Computed values

Task: estimate the optB86b-vdW on r2SCAN geometries result for a silver atom occupying a molybdenum lattice site (Ag_Mo) in MoP in P-6m2 (chemical-potential range limited by precipitation of the pure elements or by vacancies forming spontaneously, without other compounds as competing phases) (remark: not checked against measurements).
Answer: solution energy of Ag under Mo-rich conditions, relative to bulk Ag 3.21 eV and solution energy of Ag under P-rich conditions, relative to bulk Ag 1.84 eV

Task: estimate the PBEsol on r2SCAN geometries result for an interstitial Y atom in organosilicate glass (SiCOH) with 25% CH2 bridges (charge state 0, ground-state site in each structural model, averaged over models) (remark: not checked against measurements; the glass is a bond-switching model).
Answer: insertion energy relative to bulk Y 1.07 eV and incorporation energy relative to an isolated Y atom -3.54 eV

Q: What does PBEsol on rescaled r2SCAN geometries give for phosphorus trapped by the aluminum vacancy in AlOs in Pm-3m (P coordinated by 8 Os and 6 Al, vacancy formation energy included, P from PH3 releasing H2, removed Al referenced to elemental Al) (remark: not checked against measurements)?
A: The solution energy without ZPE correction is -0.06 eV and the zero-point-corrected dissolution energy (zero-point term from r²SCAN) is -0.25 eV.

Q: What does RPBE on r2SCAN geometries give for an iron atom occupying a nitrogen lattice site (Fe_N) in MoN in Pnma (remark: not checked against measurements; the perfect host can distort, which makes this less sure)?
A: The dissolution energy of Fe with bulk Fe and N2 as reference states is 4.30 eV.

Task: estimate the PBEsol on r2SCAN geometries result for a palladium atom occupying a silicon lattice site (Pd_Si) in MoSi2 in I4/mmm (chemical-potential range limited by precipitation of the pure elements or by vacancies forming spontaneously, without other compounds as competing phases) (remark: not checked against measurements; may not be converged with the cell's size).
Answer: solution energy of Pd under Mo-rich conditions, relative to bulk Pd 1.28 eV and solution energy of Pd under Si-rich conditions, relative to bulk Pd 2.19 eV

Q: What does r2SCAN on r2SCAN+rVV10 geometries give for one triplet O2 molecule in amorphous GeO2 (at one cell's lowest site, centred 3.07 Å from the nearest atom of the undisturbed glass, closest contact O to O 2.93 Å) (remark: not checked against measurements; a learned potential made the glass; the search can miss sites where the gas takes an electron or reacts)?
A: The energy of solution from the gas phase (negative if energetically favourable) is -0.08 eV.

Q: What does PBEsol on rescaled r2SCAN geometries give for iodine at an interstitial site (I_i) in CoSi in P2_13 (I replaces Si, displaced Si sits on a Co site, displaced Co goes off-lattice (lowest-energy site), 6 Co/7 Si neighbours, I delivered from HI with H2 evolved) (remark: not checked against measurements; the small cell strains the interstitial, raising its energy)?
A: The solution energy without ZPE correction is 11.20 eV and the zero-point-corrected dissolution energy (zero-point term from r²SCAN) is 11.23 eV.

Task: estimate the PBEsol on rescaled RPBE geometries result for boron at an interstitial site (B_i) in Fe in Im-3m (FM, ground-state site, B–Fe CN = 6, μ_B from B2H6 less the released H2) (remark: the same calculation in RPBE missed its lab check on heats of solution).
Answer: solution energy without ZPE correction 1.10 eV and heat of solution with the ZPE correction calculated in RPBE 0.79 eV

Task: estimate the optB86b-vdW on r2SCAN geometries result for a magnesium atom occupying a titanium lattice site (Mg_Ti) in TiSi2 in Cmcm (chemical-potential range limited by precipitation of the pure elements or by vacancies forming spontaneously, without other compounds as competing phases) (remark: not checked against measurements).
Answer: solution energy of Mg under Ti-rich conditions, relative to bulk Mg 2.84 eV and solution energy of Mg under Si-rich conditions, relative to bulk Mg 1.15 eV

Q: What does DFT-r2SCAN give for cadmium at an interstitial site (Cd_i) in AlTiN2 in I4_1/amd (ordered alloy) (remark: not checked against measurements; a lower, disordered structure isn't counted; it pushes an atom of Ti off its site)?
A: The heat of solution of Cd from bulk cadmium is 12.50 eV.

Task: estimate the DFT-r2SCAN result for In on Ru's site in Ru2Al3 in I4/mmm (rich limits set by the pure elements or spontaneous vacancies, ignoring other compounds) (remark: not checked against measurements).
Answer: solution energy of In under Ru-rich conditions, relative to bulk In 2.49 eV and solution energy of In under Al-rich conditions, relative to bulk In 0.58 eV

Task: estimate the PBEsol on r2SCAN geometries result for molybdenum interstitial in amorphous ZrSiO4 (q = +4, midgap Fermi level, mean over the most stable site in each supercell) (remark: not checked against measurements; a learned potential made the glass).
Answer: insertion energy relative to bulk Mo 1.75 eV and incorporation energy relative to an isolated Mo atom -5.37 eV

Q: What does HSE06 on r2SCAN geometries give for a-SiOₓ with x = 1.75 and one extra Ir atom (charge state 0, ground-state site in each structural model, averaged over models) (remark: not checked against measurements; the glass is a bond-switching model)?
A: The incorporation energy relative to an isolated Ir atom is -3.58 eV.

Task: estimate the DD-PBE0 on r2SCAN geometries result for a single In impurity atom in densified SiO2 glass (q = +3, midgap Fermi level, mean over the most stable site in each supercell) (remark: not checked against measurements; the glass is a bond-switching model).
Answer: incorporation energy relative to an isolated In atom 1.83 eV

Task: estimate the DFT-r2SCAN result for an iron atom occupying a hafnium lattice site (Fe_Hf) in HfN in Fm-3m (remark: not checked against measurements).
Answer: heat of solution of iron (references: bulk Fe and bulk Hf) 2.85 eV

Task: estimate the PBEsol on rescaled r2SCAN geometries result for oxygen at an interstitial site (O_i) in ZrN in Fm-3m (most stable position, O coordination: 4 Zr + 4 N, O source: O2(g)) (remark: not checked against measurements).
Answer: solution energy without ZPE correction -0.37 eV and zero-point-corrected dissolution energy (zero-point term from r²SCAN) -0.30 eV